Calculations on holes in K(HF)(H2PO4) (P21/c) with r2SCAN + SOC (remark: The holes are so heavy that they may hop rather than move in bands, which the calculation assumes) yield a Seebeck coefficient α for a doping density of 1e+18/cm³ at 900 K of 814 uV/K, a Seebeck coefficient α for a doping density of 1e+19/cm³ at 900 K of 616 uV/K, a Seebeck coefficient α for a doping density of 1e+20/cm³ at 900 K of 417 uV/K and a Seebeck coefficient α for a doping density of 1e+21/cm³ at 900 K of 218 uV/K. Calculations on hexagonal Zn5Ca (#191) with DFT (r2SCAN) yield a resistivity temperature coefficient α at 300 K of 0.35 % per K, a ρ(77 K) of 2.2 μΩ-cm, a 300 K resistivity of a 8 nm line along the most conductive of the three axes of 17 μΩ-cm, a current-weighted carrier mean free path ℓ (300 K) of 11 nm, a τ_Drude (300 K) of 10 fs and a Wiedemann–Franz electronic thermal conductivity at 300 K of 60 W/mK. With r2SCAN+rVV10, we obtain for monoclinic SnCs2Se3 (#12) a root mean square displacement (RMSD) of Se along the crystallographic a axis at 298 K of 0.207 Å, a b-axis RMS displacement of Se at 298 K of 0.194 Å and a u_rms of Se along c at 298 K of 0.179 Å. With DFT (r2SCAN), we obtain for orthorhombic ordered MnGa0.5Al0.5 (#47) a 1D u_rms(Mn) at 0 K of 0.042 Å, a 1D u_rms(Ga) at 0 K of 0.040 Å and a 1D u_rms(Al) at 0 K of 0.049 Å. With DFT (r2SCAN), we obtain for Heusler FeCo2Ge (remark: without LO-TO splitting) an ω_max(Γ) of 252 cm-1. Calculations on KEuMo2O8 (P-1) (at 600 K) with DFT (r2SCAN) yield a heat-carrier mean free path (median) of 3.6 nm, a median velocity of the phonons responsible for heat conduction of 2.0 km s⁻¹ and a median phonon scattering time for heat-carrying modes of 1.6 ps. With HSE06 + SOC, we obtain for hole transport in rhombohedral BiSrO3 (#146) (remark: The holes are so heavy that they may hop rather than move in bands, which the calculation assumes) a Seebeck coefficient α for a doping density of 1e+18/cm³ at 900 K of 850 uV/K, a Seebeck coefficient α for a doping density of 1e+19/cm³ at 900 K of 652 uV/K, a Seebeck coefficient α for a doping density of 1e+20/cm³ at 900 K of 453 uV/K and a Seebeck coefficient α for a doping density of 1e+21/cm³ at 900 K of 251 uV/K. With r2SCAN+rVV10, we obtain for monoclinic AuBiO2 (#11) a calculated Eg of 1.17 eV.